Computed values

## KCu4S3 (P4/mmm)
r²SCAN results
ΔEf: -0.52 eV/atom

## Mo₇Nb₈SbO₃₂ (Fmmm)
r²SCAN+U results
cell volume per atom: 12.1 Å³ per atom

## CaMgPd (Pnma), (112) surface
r²SCAN+rVV10 results
E_surf: 0.97 J/m^2

## ordered Zr₀.₂₅Ti₀.₇₅N (R-3m)
r²SCAN results
modulus of rigidity (G): 183 GPa
E: 451 GPa

## Nb₂Sr₃O₇ (Cmcm)
r²SCAN results
net magnetization: 0.00 μB/atom

## CuCo₁₄ (P4₂/mnm), (101) face
r²SCAN results
E_surf: 2.33 J/m^2

## YPtBi (yttrium platinum bismuth) (F-43m)
r²SCAN+rVV10 results
volumetric mass density: 11.01 g cm⁻³
formation energy with respect to competing phases: -160 meV/atom
cohesive energy: 5.49 eV/atom
total DOS at the Fermi energy: 0.01 per eV per atom

## δ-diyttrium trisulfide, (10-2) face
r²SCAN results
E_surf: 0.48 J/m^2

## TiSn9O20 (C2/m)
r²SCAN results
energy of the self-trapped electron level below the conduction band edge: 0.79 eV
self-trapping energy EST for electrons: 0.07 eV

## LaZrRh (P4/nmm), (001) surface
r²SCAN+rVV10 results
E_surf: 1.11 J/m^2

## ScTe₂ (Pnma)
HSE results
calculated minimum direct band gap: 1.13 eV

## HgLi₂SiO₄ (I-42m)
r²SCAN+rVV10 results
cell volume per atom: 10.9 Å³ per atom

## Cu8GeS6 (Pmn21), (010) surface
r²SCAN results
E_surf: 0.27 J/m^2

## Fe₂TaB₂ (I4/mmm), (103) face
r²SCAN results
E_surf: 2.98 J/m^2

## PbLiF₃ (R3c), (01-12) face
r²SCAN results
E_surf: 0.51 J/m^2

## ZnBeSi₂As₄ (I-4)
HSE results
calculated band-gap energy: 1.77 eV

## Ni₅Mn (C2/m)
r²SCAN results
volumetric mass density: 8.76 g cm⁻³
formation energy with respect to competing phases: 45 meV/atom
cohesive energy: 4.51 eV/atom
total DOS at the Fermi energy: 0.79 per eV per atom

## Sr7Pd24ZrO32 (Im-3), (100) surface
r²SCAN results
E_surf: 1.80 J/m^2

## CoGe2 (Cmce), compare: mixture
RPBE results
RPBE equilibrium volume: 14.99 Å³ per atom
E_form (GGA-RPBE): -0.098 eV/atom

## L21 GaTiCo₂
r²SCAN results
majority-minus-minority spin polarisation of the current: 0.00 %
ωp,min over all directions: 3.79 eV
intraband plasma frequency maximised over crystal directions: 3.79 eV
bulk resistivity times mean free path, ρ0λ: 18.1 10⁻¹⁶ Ω m²
resistivity–mean free path product along the most favorable axis: 18.1 10⁻¹⁶ Ω m²
resistivity–mean free path product along the least favorable axis: 18.1 10⁻¹⁶ Ω m²

## Sr2SBr2 (P-3m1)
r²SCAN+rVV10 results
volumetric mass density: 3.77 g cm⁻³
formation energy with respect to competing phases: 49 meV/atom
cohesive energy: 4.39 eV/atom

## ordered Mg₀.₄₃₇₅Cd₀.₀₆₂₅Zn₀.₅SiAs₂ (I-4), gap: own, wavelength: 589, thickness: 500
r²SCAN with independent particles and r²SCANh's gap, where absorption reaches 1 per μm results
photon energy at which the absorption coefficient reaches 1 μm⁻¹: 2.21 eV

## CdAgZr₂ (P4/mmm)
a learned potential, on slabs that it relaxed and DFT didn't results
⟨γ⟩_Wulff (MLIP-relaxed slabs, not DFT-relaxed): 1.76 J/m^2
Wulff area fraction of the main facet family from slabs relaxed with a machine-learning potential but not with DFT: 36 %
flatness of the equilibrium crystal shape from slabs relaxed with a machine-learning potential rather than DFT: 1
Wulff shape elongation (MLIP-relaxed slabs, no DFT relaxation): 1.03
equilibrium morphology sphericity (slabs optimised by ML potential, not by DFT): 0.97

## EuKAsSe₃ (P2₁/c)
the free ion's multiplets results
μ_eff (free f ion, 300 K): 7.9 Bohr magnetons